Relaxed structures from a DFT study of the reaction BH3* → BH2* + H* on Ir(111) precovered with 7.8 Cl per nm²

They can include metastable forms and reference structures, such as a clean host or a free molecule. Learned potentials proposed many of the starting structures, and made any amorphous part.

A slab (Cl8Ir96), relaxed in rev-vdW-DF2 with the first 64 atoms held:
104
Lattice="10.9144 0 0 -5.4572 9.4522 0 0 0 27.5" pbc="T T F"
Ir 1.364 0.788 6
Ir 4.093 0.788 6
Ir 6.822 0.788 6
Ir 9.55 0.788 6
Ir 0 3.151 6
Ir 2.729 3.151 6
Ir 5.457 3.151 6
Ir 8.186 3.151 6
Ir -1.364 5.514 6
Ir 1.364 5.514 6
Ir 4.093 5.514 6
Ir 6.822 5.514 6
Ir -2.729 7.877 6
Ir 0 7.877 6
Ir 2.729 7.877 6
Ir 5.457 7.877 6
Ir 0 0 8.228
Ir 2.729 0 8.228
Ir 5.457 0 8.228
Ir 8.186 0 8.228
Ir -1.364 2.363 8.228
Ir 1.364 2.363 8.228
Ir 4.093 2.363 8.228
Ir 6.822 2.363 8.228
Ir -2.729 4.726 8.228
Ir 0 4.726 8.228
Ir 2.729 4.726 8.228
Ir 5.457 4.726 8.228
Ir -4.093 7.089 8.228
Ir -1.364 7.089 8.228
Ir 1.364 7.089 8.228
Ir 4.093 7.089 8.228
Ir 0 1.575 10.456
Ir 2.729 1.575 10.456
Ir 5.457 1.575 10.456
Ir 8.186 1.575 10.456
Ir -1.364 3.938 10.456
Ir 1.364 3.938 10.456
Ir 4.093 3.938 10.456
Ir 6.822 3.938 10.456
Ir -2.729 6.301 10.456
Ir 0 6.301 10.456
Ir 2.729 6.301 10.456
Ir 5.457 6.301 10.456
Ir -4.093 8.665 10.456
Ir -1.364 8.665 10.456
Ir 1.364 8.665 10.456
Ir 4.093 8.665 10.456
Ir 1.364 0.788 12.684
Ir 4.093 0.788 12.684
Ir 6.822 0.788 12.684
Ir 9.55 0.788 12.684
Ir 0 3.151 12.684
Ir 2.729 3.151 12.684
Ir 5.457 3.151 12.684
Ir 8.186 3.151 12.684
Ir -1.364 5.514 12.684
Ir 1.364 5.514 12.684
Ir 4.093 5.514 12.684
Ir 6.822 5.514 12.684
Ir -2.729 7.877 12.684
Ir 0 7.877 12.684
Ir 2.729 7.877 12.684
Ir 5.457 7.877 12.684
Ir 2.736 0.012 14.908
Ir 8.193 0.012 14.908
Ir -1.351 2.352 14.899
Ir 1.358 2.35 14.899
Ir 4.106 2.352 14.899
Ir 6.815 2.35 14.899
Ir -2.721 4.738 14.908
Ir 2.736 4.738 14.908
Ir -1.352 7.078 14.898
Ir 1.358 7.077 14.899
Ir 4.106 7.078 14.899
Ir 6.815 7.077 14.899
Ir 0.004 4.705 14.953
Ir 5.462 4.705 14.953
Ir 0.004 9.432 14.953
Ir 5.462 9.432 14.953
Ir 0.012 1.547 17.146
Ir 2.738 1.547 17.062
Ir 5.469 1.547 17.146
Ir 8.195 1.547 17.063
Ir -1.338 3.934 17.079
Ir 1.356 3.933 17.076
Ir 4.12 3.934 17.079
Ir 6.813 3.933 17.076
Ir -2.72 6.273 17.062
Ir 0.012 6.273 17.146
Ir 2.738 6.273 17.062
Ir 5.469 6.272 17.146
Ir -4.101 8.659 17.076
Ir -1.338 8.66 17.079
Ir 1.356 8.659 17.076
Ir 4.12 8.659 17.079
Cl 2.736 3.179 18.98
Cl 8.193 3.181 18.981
Cl -2.722 7.904 18.98
Cl 2.736 7.904 18.98
Cl 0.007 1.322 19.459
Cl 5.465 1.322 19.459
Cl 0.008 6.045 19.459
Cl 5.465 6.045 19.459
